{"formula": "reaction Ru(cymene)(tmm)* → Ru(cyclo[C(C(CH3)2)CHCHC(CH3)CHCH])(tmm)* + H* on Ru(0001) precovered with 5.0 O per nm²", "case": "1.59 nm² cell, cymene: p-cymene, tmm: trimethylenemethane", "xc": "harmonic transition-state theory on rev-vdW-DF2", "remark": "this method missed its lab check on clean surfaces' barriers; any barrier to entering the layer is left out; may be too fast, as any rise to the separated fragments isn't counted", "log₁₀ of the reaction probability per gas-surface collision at 300 °C, without blocking by the layer": 0.0}